DFT results

According to HSEsol, Cs2MgPt2Se4 [Fmmm] has a theoretical VBM–CBM gap of 1.76 eV.
According to HSE06, CsICl [I4/mmm] has a theoretical VBM–CBM gap of 3.50 eV.
At the HSE06 level, monoclinic Na3Sc3Se10Zr2 [C2/m] shows a theoretical VBM–CBM gap of 1.17 eV.
Experiment gives GeO2 (amorphous) an optical gap of 5.6 eV (absorption edge, fused glass). According to HSE06, tetragonal GeO2 [P41212] has a theoretical VBM–CBM gap of 5.43 eV.
According to r2SCANh, AuCN [P6mm] has a theoretical VBM–CBM gap of 2.14 eV.
At the HSE06 level, rhombohedral Ac3NS3 [R3c] shows a theoretical VBM–CBM gap of 3.28 eV.
At the HSE06 level, orthorhombic Ba4Br4FN [I222] shows a theoretical VBM–CBM gap of 2.57 eV.
According to r2SCAN+rVV10, orthorhombic Cl6ScZr [Pmma] has a theoretical VBM–CBM gap of 0.00 eV.
At the HSE06 level, monoclinic BeGeLi2O4 [Pc] shows a theoretical VBM–CBM gap of 6.63 eV.
According to HSE06, Cs2CdGeTe4 [I-42m] has a theoretical VBM–CBM gap of 1.54 eV.
At the DD-RSH-CAM with spin-orbit coupling level, rhombohedral AsBa2I [R-3m] shows a theoretical VBM–CBM gap of 2.20 eV.
At the r2SCAN+U+rVV10 level, orthorhombic Cl4FeNa2 [Pbam] shows a theoretical VBM–CBM gap of 3.49 eV.